Computed values

Ca-Cu-Zn compound CaCu2Zn3 (P6/mmm, #191) by r²SCAN+rVV10 -> calculated band gap 0.00 eV
Li-Pd-Be compound Li3Pd3Be2 (P4mm, #99) by r2SCAN -> calculated band gap 0.00 eV
CuAlSeS (I212121, #24) by DD-r²SCANH with spin-orbit coupling -> calculated band gap 2.96 eV
Lu24Cu23GeO72 (P-1, #2) by r²SCAN+U -> calculated band gap 0.07 eV